Simulation summary

- TaNbC2 (P4/mmm): DFT (LDA) mixing energy relative to TaC and NbC in the Fm-3m structure -3.006 meV/atom